clean adatom-covered Si(111)-(2×2) surface, neutral S atom on Si's site, lateral cell area of 1.54 nm² by RPBE//r²SCAN+rVV10 (remark: r2SCAN+rVV10 missed its lab check; includes a rearrangement of the surface; the dopant has lost some of that site's bonds) => adatom-site segregation energy from layer 6, negative if favorable -1.75 eV
clean GaN(0001̄) surface with gallium adatoms in a (2×2) arrangement, neutral Sc atom on Ga's site, lateral cell area of 1.05 nm² by RPBE//r²SCAN+rVV10 (remark: r2SCAN+rVV10 missed its lab check) => adatom-site segregation energy from layer 6, negative if favorable -1.57 eV, segregation energy, 6th atomic layer → 2nd atomic layer (negative = favourable) -1.21 eV, E_seg(6→4), negative = favourable -0.06 eV